Calculated properties

## γ''-NbNi3 in I4/mmm
HISS results
remark: without LO-TO splitting
highest zone-center phonon: 263 cm⁻¹

## cubic Ga2O3 in Ia-3, at 1.5 gigapascals
GGA-PBEsol results
remark: without LO-TO splitting
highest zone-center phonon: 702 cm⁻¹
experiment: Ga2O3 (β, C2/m) at ambient pressure: highest zone-centre phonon = 763 cm⁻¹ (298 K, Ag(10), highest Raman-active mode)

## monoclinic SnCl3 in C2/m
DFT-LDA results
remark: without LO-TO splitting
highest zone-center phonon: 376 cm⁻¹

## Ca2SnGeAs4 in I-4
GGA-PBEsol results
remark: without LO-TO splitting
highest zone-center phonon: 273 cm⁻¹

## hexagonal BaRh3B2 in P6/mmm, +2% biaxial strain parallel to (0001)
GGA-PBEsol results
remark: without LO-TO splitting
highest zone-center phonon: 544 cm⁻¹

## TiIr2Zn in P4/mmm
GGA-PBEsol results
remark: without LO-TO splitting
highest zone-center phonon: 240 cm⁻¹

## Na2TiTeO6 in R-3
HSE results
remark: without LO-TO splitting
highest zone-center phonon: 891 cm⁻¹

## trigonal BaMgCu2P2 in P-3m1, -1% biaxial strain parallel to (11-20)
PET-MAD-S 1.6 (machine-learned potential) results
remark: without LO-TO splitting
highest zone-center phonon: 269 cm⁻¹

## trigonal Cd3Zn3S2Se4 in P3m1, uniaxially strained by +1.6% along [1-100], zero transverse strain
GGA-PBEsol results
remark: without LO-TO splitting
highest zone-center phonon: 311 cm⁻¹

## Ta2CdCl6 in C2/m
HSE06+D3(BJ) results
remark: without LO-TO splitting
highest zone-center phonon: 366 cm⁻¹

## CrB-type VB in Cmcm
GGA-PBEsol results
remark: without LO-TO splitting
highest zone-center phonon: 801 cm⁻¹

## tetragonal ZrPd in P4/nmm
GGA-PBEsol results
remark: without LO-TO splitting
highest zone-center phonon: 212 cm⁻¹

## monoclinic MgSbSe2I in C2/m, -0.8% uniaxial strain parallel to [100]
r²SCAN results
remark: without LO-TO splitting
highest zone-center phonon: 260 cm⁻¹

## LaInSe2 in R3m, on the lattice of YInSe2
PET-OMat-S (machine-learned potential) results
remark: without LO-TO splitting
highest zone-center phonon: 164 cm⁻¹

## tetragonal La3Ga2 in I4/mmm, +3% biaxial strain parallel to (001)
GGA-PBEsol results
remark: without LO-TO splitting
highest zone-center phonon: 125 cm⁻¹

## CsBaP in P4/nmm
PET-OMat-S+D3(BJ) (machine-learned potential) results
remark: without LO-TO splitting
highest zone-center phonon: 194 cm⁻¹